First-principles data

Calculations on the homogeneous gas reaction in which RhCl(CO)2 oxidatively adds CH3OH to afford RhH(CH3O)Cl(CO)2 with PW6B95-D3(BJ)//ωB97X-D3(BJ) (remark: the same calculation in ωB97M-V missed its lab check on transition metals' reaction enthalpies) yield a H(products) − H(reactants) at 298 K of 41.6 kJ/mol.

With PBE0-D3(BJ), we obtain for the gas-phase reaction AlH2(CH2CHCH2) → AlH(CH2CHCH2) + H (remark: not checked against measurements) a 298 K enthalpy of reaction of 320.8 kJ/mol and an entropy change of the reaction at 298 K and 1 bar of 110 J/(mol K).

Calculations on the gas-phase insertion AlH(CH3)2 + SiF2 → Al(SiHF2)(CH3)2 with PW6B95-D3(BJ)//ωB97X-D3(BJ) yield a H(products) − H(reactants) at 298 K of -119.0 kJ/mol.

With RPBE//PBE0-D3(BJ), we obtain for the gas-phase reaction SiCl3N(C(CH3)(NCH3))(CH3) → CH3NC(CH3)NCH2 + SiHCl3 (remark: not checked against measurements) a 298 K enthalpy of reaction of 145.7 kJ/mol.